crystal; space group; case; method; result
Sr8Au2Sn; C2/m; Sn-119 Moessbauer spectrometry; DFT (r2SCAN); "isomer shift against CaSnO3 or SnO2 (Sn) 1.94 mm/s; quadrupole splitting (Sn) -0.84 mm/s; field gradient Vzz (Sn) 9.26 ×10²¹ V/m²; field gradient's asymmetry (Sn) 0.78"
Ba12SrAu6; Im-3; -; DFT (r2SCAN); "magnetisation 0.009 T; spin polarisation at Fermi level -5 %"